Task: estimate the PBEsol+D3 result for Hg2STe (space group R3m) (on the lattice of Cd2STe).
Answer: density of electronic states g(E) within roughly 0.2 eV on either side of the Fermi level 0.075 states/eV per atom

Task: estimate the HSE06@PBE result for Cd3HgS4 (space group Pm).
Answer: calculated band gap 1.66 eV